transition state of the gas-phase insertion MoH2Cp2 + SiCl2 → MoH(SiHCl2)Cp2, S = 0 pathway by ωB97X-D3(BJ) -> abs(ν_imag) 412 cm⁻¹, r_H–Si (extra reactant–reactant bond) 1.85 Å, MBO(H–Si) for the additional bond between reactants 1 and 2 0.32, sum of Hirshfeld atomic charges Σq over the fragment from reactant 1 0.09 e
the reaction Si2H6* → 2 SiH3* on Mo(110) precovered with 3.6 Br per nm², 1.12 nm² cell by rev-vdW-DF2 (remark: not checked against measurements; it may split as it lands; an adsorbed state may be short-lived) -> reaction energy relative to isolated adsorbed species, without coadsorbate interactions -2.21 eV
amorphous ZrO2, one Kr atom, at one cell's bottleneck, in a ring of 5 Zr and 5 O atoms, centred 1.79 Å from the nearest atom of the undisturbed glass, closest contact Kr to O 2.52 Å, at the transition state by r²SCAN+rVV10 (remark: a learned potential made the glass; bonds of the glass change; a lower path may be missing) -> ω_harm of the guest (highest mode, fixed host) 230 cm⁻¹, 2nd highest harmonic frequency from the guest-only partial Hessian 140 cm⁻¹
H-transfer step from adsorbed CHOH to the W(110) surface, CHOH* → COH* + H* by RPBE//rev-vdW-DF2 -> activation energy from the adsorbed reactant 0.07 eV
SiO2 on Si0.75Ge0.25(001) strained to Si, Si atom (bonded to 2 Si at 2.34 to 2.35 Å and 1 Ge at 2.39 Å; 0.0 Å from the defect's centre; 0.7 Å into the Si0.75Ge0.25 from the interface) at a Si dangling bond (backed by two Si and one Ge, a model of the Pb1 centre) (charge -1; 0.7 Å into the Si0.75Ge0.25 from the interface) in a stack by r²SCAN ΔSCF on HSE06 geometries (remark: atoms' shifts narrowly missed their lab check; one small model of the interface; the alloy is an ordered stand-in; the frozen core made Si's shifts 12% too large in test molecules) -> Si 2p BE shift (reference: mean line position inside defect-free Si0.75Ge0.25) -1.58 eV
amorphous GaZnO_x (Ga/Zn = 2/1), O atom (bonded to 3 Ga; 2.55 Å from the defect) at an O vacancy holding two H (charge 0; as two H on metals; the missing O was bonded to 3 Ga; nearest metals Ga at 1.6 Å, Ga at 2.2 Å, Ga at 3.1 Å, Zn at 3.2 Å and Ga at 3.3 Å) by r2SCAN meta-GGA (remark: not checked against measurements; a learned potential made the glass; with the core hole its sign may differ) -> initial-state O 1s core-level binding energy shift relative to the O average in the defect-free film 0.28 eV, initial-state chemical shift of the O 1s XPS binding energy from the same atom's defect-free value -0.15 eV
amorphous Ta2O5 with 4.7 OH per 100 Å² of surface, inhibitor layer of ethanol (bound by EtOH + OH* → C2H5O* + H2O), lateral cell area: 1.27 nm² by r²SCAN+rVV10 (remark: this method missed its lab check on layers' densities and losses; one patch of a glass that a learned potential made; the slab has a lower form) -> stepwise reaction energy per added molecule for a coverage increase from 0 to 0.8 molecules/nm² -0.31 eV, stepwise reaction energy per added molecule for a coverage increase from 0.8 to 1.6 molecules/nm² -0.33 eV, stepwise reaction energy per added molecule for a coverage increase from 1.6 to 2.4 molecules/nm² -0.33 eV, stepwise reaction energy per added molecule for a coverage increase from 2.4 to 3.1 molecules/nm² -0.26 eV, stepwise reaction energy per added molecule for a coverage increase from 3.1 to 3.9 molecules/nm² -0.29 eV, stepwise reaction energy per added molecule for a coverage increase from 3.9 to 4.7 molecules/nm² 0.17 eV
product-side complex in the gas-phase protolytic ligand exchange ZrF4 + HCl → ZrClF3 + HF, singlet state by ωB97M-V//ωB97X-D3(BJ) (remark: not checked against measurements) -> ΔH_298 with respect to the isolated reactants -11.5 kJ mol⁻¹
N-substituted t-phase HfO2 (space group P42/nmc), 9.38% of anion sites N, 4.69% of O sites vacant for charge compensation, fully relaxed Hf32O55N6 supercell by HSE06 hybrid DFT (remark: not checked against measurements; the tetragonal cell is distorted, and is tetragonal only on average) -> smallest pseudocubic lattice constant 5.073 Å, intermediate-length cell edge in the pseudocubic setting 5.076 Å, longest cell edge in the pseudocubic setting 5.136 Å
lone Ni atom on a substrate-free h-BN monolayer having a single vacancy at an N site by r²SCAN+rVV10 (remark: not checked against measurements; leaving the opening costs more) -> ΔE‡ for downward passage through the sheet, relative to the landing site on the upper face 2.66 eV, energy barrier for penetration through the sheet from below, measured from the landing site 2.66 eV
Ru(EtCp)2 adsorbed on Al-terminated RuAl(100) precovered with 14.9 Al per nm², simulation cell of 1.61 nm² in the surface plane by rev-vdW-DF2 (remark: this method missed its lab check on clean surfaces; the layer is metastable) -> E_ads (negative if bound) -0.97 eV, change in adsorbate binding energy from the clean surface (positive = weakened, negative = strengthened) -0.22 eV
a shorted capacitor of tetragonal (P4mm) PbTiO3 (001) between SrO-ended SrRuO3(001) electrodes, 13 cation planes thick, ending in TiO2, cubic perovskite SrRuO3 strained to fit the film, abrupt single-domain model, polarity named as it started by r²SCAN+rVV10 (remark: not checked against measurements) -> average out-of-plane polar cation–anion displacement in the bulk 0.41 Å
aqueous [GeCl2(OH)2(H2O)], trigonal bipyramidal, singlet by ωB97M-V/SMD//B3LYP-D4 with no outer waters -> IAO-derived charge on the germanium atom 1.44 e, average intrinsic atomic orbital (IAO) charge per Cl ligand -0.39 e, q_IAO(H2O ligand) 0.21 e, mean IAO partial charge on the OH ligands -0.44 e, q_IAO(most positive H) 0.445 e
MgO (magnesium oxide), Fe on the Mg site (Fe_{Mg}), minimum-energy configuration at every charge state by HSE06 hybrid DFT (remark: the supercell may bias an open shell's anisotropy; not checked against measurements) -> formation energy relative to the unstrained crystal at -1.5% hydrostatic volume strain, defect charge 0 31 meV, formation energy relative to the unstrained crystal at +1.5% hydrostatic volume strain, defect charge 0 -29 meV, strain-induced change in formation energy of the defect in charge state 0, most favourable orientation, (001) biaxial strain of -2% 39 meV, strain-induced change in formation energy of the defect in charge state 0, most favourable orientation, (001) biaxial strain of +2% -96 meV, change in defect formation energy at -1% strain under uniaxial stress along [110] for charge state 0, most favorable orientation 7 meV, change in defect formation energy at +1% strain under uniaxial stress along [110] for charge state 0, most favorable orientation -25 meV
gas-phase reaction Bi(NMe2)2 → Bi(NMe2) + NMe2 by a collision-limit estimate on r²SCAN-D4//PBE0-D3(BJ) (remark: not checked against measurements; a ground state's spin is unsure) -> upper limit of log10 k∞ (k∞ in s⁻¹) at 200 °C 6.5, upper limit of log10 k∞ (k∞ in s⁻¹) at 300 °C 8.8, upper limit of log10 k∞ (k∞ in s⁻¹) at 400 °C 10.4
AlN(0001), with NH2 on three in four of the top Al atoms and NH3 on the rest, MoO2Cl2 adsorbed, 1.00 nm² cell, gas at 10 Pa by transition-state theory on HSE06-D3(BJ)//r²SCAN+rVV10 (remark: not checked against measurements; includes a surface proton's move; the polar slab has an unscreened field) -> log10 of the equilibrium fractional coverage by the intact molecule at 250 °C, ignoring reactions -5.1